According to DD-r²SCANH, radium oxide (space group P6_3/mmc) has a calculated minimum vertical band gap of 4.160 eV and a 50th-percentile optical transition energy of 9.761 eV.
According to optB88-vdW, PtZrS4 (space group P2/m) ([001] axis strained uniaxially by -0.5%) has a harmonic average of the effective mass of holes over crystal directions of 0.639 mₑ.